Simulation summary

| formula | space group | case | theory | result |
|---|---|---|---|---|
| FeHfO3 | Cmcm | - | r²SCAN+U | energy of formation -2.86 eV/atom |
| Mo₂Ca₅As₄S₂ | C2/m, #12 | - | r²SCAN | volume 24.4 Å³/atom |
| CrW₃B₂ | Fmm2, #42 | non-spin-polarized | r²SCAN | volume 11.6 Å³/atom |
| HfOSe | P4/nmm, #129 | - | vdW-DF-cx | density 10.45 g/cm³; energy above competing phases 19 meV/atom |